monoclinic Cd3In2GaSb3S3 in Cm, No. 8 | PBEsol | shear modulus (Hill average) 20.31 GPa | Young's modulus (Hill average) 53.63 GPa | highest zone-centre vibration of the computed cell 295.9 cm⁻¹ | energy of mixing from CdGaSbS and CdInSbS in the R3m structure -0.888 meV/atom | Poisson's ratio (Hill average) 0.320 | longitudinal speed of sound in a polycrystal 3.806 km/s